Formula & System & Functional & Calculated bandgap energy [eV] \\
\hline
WMoSe$_{4}$ & freestanding sheet, uniaxial ΔL/L$_{0}$ = +0.75% along the in-plane direction orthogonal to a shortest lattice vector & PBEsol & 1.54 \\